Simulation summary

| formula | symmetry | system | functional | remark | density of electronic states g(E) within roughly 0.4 eV on either side of the Fermi level [states/eV per atom] |
|---|---|---|---|---|---|
| Ti4CuGaN2 | P-6m2 | neutral Ti vacancy (site 1 of 2), 32-atom cell | rMS-RPBEl | - | 0.550 |
| MgSn3 | I4/mmm | neutral Mg vacancy, 32-atom cell | r2SCAN meta-GGA | - | 0.490 |
| Ti5NbC3N3 | P3m1 | neutral Ti-on-Nb antisite, 48-atom cell | DFT (PBEsol) | - | 0.333 |
| ordered FeS0.5Se0.5 | P4mm | substitutional Cl impurity at the S site (ClS), site fraction 1/8 | r2SCAN meta-GGA | doubtful | 0.610 |
| Ag5 Au7 | C2/m | - | TM | doubtful | 0.256 |
| Bi1 Ga1 Ge2 | I-42d | - | r²SCAN+SOC | - | 0.112 |
| La3 P2 Rh9 | P-3m1 | neutral La vacancy (VLa) (site 2 of 2), periodic cell with 28 atoms | r²SCAN-L | - | 0.807 |
| O1 Ti3 Zn2 | P4_132 | substitutional Al impurity at the Zn site (AlZn), site fraction 1/8 | vdW-DF2 | - | 0.848 |
| Hf5 Zn3 | P4/mmm | - | DFT (PBEsol) | - | 0.643 |
| Co1 Pd1 Ti2 | Cmmm | - | r²SCAN+rVV10 | - | 1.099 |
| Ba2 Bi1 Pd4 Sn3 | C222 | substitutional Ga impurity at the Sn site (GaSn) (5-fold site), site fraction 1/9 | HSE06 hybrid DFT | - | 0.363 |
| Al1 In2 | Fddd | - | r2SCAN meta-GGA | doubtful | 0.381 |
| rock-salt ZrN | Fm-3m | Li substituting for Zr, 12.5% Li | AM05 | - | 0.263 |
| Mo1 Nb1 | Pm-3m | substitutional Hf impurity at the Nb site (HfNb), with 6.25% hafnium | WC | - | 0.750 |
| VW5N6 | P-6m2 | C substituting for N (site 1 of 3), 1 in 24 | HSE06 hybrid DFT | - | 0.400 |
| S5 Se3 Ta1 W3 | P1 | - | HSE06+D3(BJ) | - | 0.189 |